Computed values

| Formula | Space group | Functional | Remark | Excess enthalpy over a mechanical mixture of Imm2 CoPt₃Ni₄ and Imm2 CoPt₃Cu₄ [meV per atom] |
|---|---|---|---|---|
| monoclinic intermetallic CoPt₃CuNi₃ | C2 | HSE | doubtful: it includes the strain energy of another functional's geometry | 4.683 |